DFT results

When monoclinic (P21/c) ZrO2 with Y on 3.12% of cation sites and Cl on 1.56% of anion sites (relaxed lattice parameters and positions (zero stress), one Zr31YO63Cl SQS, no configurational averaging) is calculated with r2SCAN+rVV10, the mean Z* of Y is 3.99 e, the mean Z* of Zr is 5.29 e, the mean Z* of O is -2.65 e and the mean Z* of Cl is -1.20 e.

When P42/nmc-phase HfO2 whose cation sites are 12.5% Y and whose O sites are 3.12% vacant, the vacancies compensating the dopant (coherent with the (001) plane of the polar phase at +2% biaxial strain, in its own most stable orientation, one SQS supercell (Hf28Y4O62)) is calculated with r2SCAN+rVV10 (remark: the tetragonal cell is distorted, and is tetragonal only on average), the mean Z* of Y is 3.88 e, the mean Z* of Hf is 5.08 e and the mean Z* of O is -2.54 e.